Simulation summary

## ferroelectric orthorhombic hafnia, Ti(Hf)-Zr(Hf) associate, charge -1, spin 1/2, about C1 symmetry, nucleus: O with 2 Hf at 2.01 to 2.10 Å and 1 Ti at 2.11 Å, 2.11 Å from the atom with the most spin
PBEsol on HSE06 geometries results
remark: the electron may be partly the host's own
¹⁷O isotropic hyperfine coupling constant: 3.92 MHz
A_dip(¹⁷O) (A∥ = A_iso + 2A_dip): -1.23 MHz
eQV_zz/h at the ¹⁷O nucleus: 1.55 MHz
spin density integrated over the atom's Voronoi cell: 0.011 electrons